Simulation summary

triclinic CrCd7Si8As4P12 (P1, no. 1) by r2SCANh => density 4.18 g/cm³, energy above competing phases 21 meV/atom
orthorhombic ZrCoP (Pnma, no. 62) by r2SCAN => shear modulus 124 GPa, Young's modulus 309 GPa
orthorhombic Sr3Hg3Sn2 (Cmcm, no. 63), compare: mixture by PBEsol against the same mixture relaxed again => energy in PBEsol above the mixture of its competing phases 18 meV per atom
monoclinic Ag2ZnSiO4 (Pc, no. 7) by r2SCAN => shear modulus 18 GPa, Young's modulus 52 GPa
moganite (SiO2) (C2/c) by DD-r2SCANH => excess of the least direct gap over the band gap by DD-r2SCANH 0.19 eV
triclinic Cu3Mo2O9 (P-1, no. 2) by HSE06 => formation energy -1.4 eV per atom
orthorhombic AlTeBr (Pnnm, no. 58) by the RPA on parting layers (on PBEsol's orbitals, with r2SCAN+rVV10's spacing and relaxation) => exfoliation energy by the RPA 9.8 meV/Å²
Zr6Co7Al16 (Fm-3m) by r2SCAN => bulk modulus 138 GPa